Computed values

We ran r²SCAN+D4 on Sb2Se2Te (R-3m, no. 166) ([0001] axis strained uniaxially by +1%) and found that its E_strained − E_unstrained is 0.203 meV/atom and its stress along the uniaxial loading direction (positive for tension) is 0.259 GPa.
We ran TPSS on alpha-magnesium sesquicarbide and found that its calculated bandgap is 1.68 eV.
We ran LAK on Hg2Cd2SeTe3 (P3m1) and found that its V/N is 36.2 Å³ per atom.
We ran r²SCAN on TiCa2O4 (I4/mmm, no. 139) and found that its calculated direct band gap is 2.676 eV.
We ran EAM (force field) on Ag3Ni (P4/mmm) and found that its bulk modulus K is 111 GPa.
We ran OFR2 on Ga2Ni3Mn (P-3m1, no. 164) (spin-parallel state) and found that its near-Fermi-level density of states (DOS, window half-width ≈ 0.4 eV) is 0.602 states/eV per atom, its spin polarisation near the Fermi level is -22.79 % and its max. atomic spin moment m_s is 3.428 Bohr magnetons.
We ran PBEsol on Co6UGe6 (P6/mmm, no. 191) ([11-20] axis strained uniaxially by +2.4%) and found that its V/N is 13.3 Å³ per atom.
We ran rev-vdW-DF2 on SnCaCl4 (C2/m, no. 12) (+2.4% (100) biaxial strain) and found that its E_strained − E_unstrained is 4.256 meV/atom and its average of the two in-plane principal stresses (tension taken as positive) is 1.085 GPa.